Calculated properties

Crystal & Space group & Theory & Calculated band gap with SOC [eV] \\
\hline
Ta$_{5}$Nb$_{4}$Ir & No. 123 & r²SCAN & 0.00 \\